First-principles data

PuAgFrS3 [Cmcm]
functional: r²SCAN+rVV10
abs(m_spin) on Pu (SOC): 3.91 μ_B
net spin moment μS from a spin-orbit calculation: 3.86 μB per formula unit

CuPb2Cs3Cl9 [P-3m1]
functional: r²SCAN+rVV10
abs(m_spin) on Cu (SOC): 0.44 μ_B

ULa3Na3Te8 [R-3m]
functional: r²SCAN+rVV10
abs(m_spin) on U (SOC): 1.99 μ_B
net spin moment μS from a spin-orbit calculation: 1.91 μB per formula unit

Y4HfIn5 [P4/mmm]
functional: r2SCAN
abs(m_spin) on Hf (SOC): 0.41 μ_B

Y2BiNpO8 [Cmmm]
functional: r2SCAN
abs(m_spin) on Np (SOC): 1.00 μ_B

GaIrCoMg [F-43m]
functional: r2SCAN
abs(m_spin) on Co (SOC): 1.34 μ_B

Pu3NpK3S8 [R-3m]
functional: r²SCAN+rVV10
abs(m_spin) on Np (SOC): 3.02 μ_B
abs(m_spin) on Pu (SOC): 4.51 μ_B
net spin moment μS from a spin-orbit calculation: 17.44 μB per formula unit

Cs2SrNpO6 [Fm-3m]
functional: r2SCAN
abs(m_spin) on O (SOC): 0.11 μ_B
net spin moment μS from a spin-orbit calculation: 0.78 μB per formula unit

UAu2Rb2Te4 [C2/m]
functional: r²SCAN+rVV10
abs(m_spin) on U (SOC): 2.12 μ_B

AmKS2 [R-3m]
functional: r²SCAN+rVV10
abs(m_spin) on Am (SOC): 5.67 μ_B
net spin moment μS from a spin-orbit calculation: 5.84 μB per formula unit

CoFe3Ac2Si4 [P-4m2]
functional: r2SCAN
abs(m_spin) on Co (SOC): 1.11 μ_B

ordered ZrVSn0.5Si0.5 [P4mm]
functional: r2SCAN
abs(m_spin) on V (SOC): 1.19 μ_B

SnCu4Mn [F-43m]
functional: r2SCAN
abs(m_spin) on Mn (SOC): 4.23 μ_B

Pd9TiHf2 [P4/mmm]
functional: r2SCAN
abs(m_spin) on Ti (SOC): 0.34 μ_B
net spin moment μS from a spin-orbit calculation: 0.31 μB per formula unit

MgEuNa2Sb2 [Pmc2_1]
functional: r²SCAN+rVV10
abs(m_spin) on Eu (SOC): 6.86 μ_B
net spin moment μS from a spin-orbit calculation: 6.98 μB per formula unit

Pt3CoY2Ge4 [P-4m2]
functional: r2SCAN
abs(m_spin) on Co (SOC): 1.46 μ_B

Ac2CeRb3S6 [C2/m]
functional: r²SCAN+rVV10
abs(m_spin) on Ce (SOC): 0.99 μ_B
net spin moment μS from a spin-orbit calculation: 0.99 μB per formula unit

Pt5Cr [Cmmm]
functional: r2SCAN
abs(m_spin) on Cr (SOC): 2.99 μ_B

IrRbSbO6 [P312]
functional: r2SCAN
abs(m_spin) on Ir (SOC): 0.99 μ_B
abs(m_spin) on O (SOC): 0.17 μ_B

MnBiLi2S4 [P2/m]
functional: r2SCAN
abs(m_spin) on Mn (SOC): 3.93 μ_B
net spin moment μS from a spin-orbit calculation: 4.00 μB per formula unit

Ni2PdPt9 [P4/mmm]
functional: r2SCAN
abs(m_spin) on Ni (SOC): 1.03 μ_B
abs(m_spin) on Pd (SOC): 0.13 μ_B
abs(m_spin) on Pt (SOC): 0.21 μ_B
net spin moment μS from a spin-orbit calculation: 3.87 μB per formula unit

SnPd5Mn [P4/mmm]
functional: r2SCAN
abs(m_spin) on Mn (SOC): 4.18 μ_B
net spin moment μS from a spin-orbit calculation: 4.30 μB per formula unit

Pt6PdNi2Ca3 [R-3m]
functional: r2SCAN
abs(m_spin) on Ni (SOC): 0.63 μ_B

Mn2BiLaO6 [Pmc2_1]
functional: r²SCAN+U
abs(m_spin) on Mn (SOC): 3.37 μ_B
net spin moment μS from a spin-orbit calculation: 7.99 μB per formula unit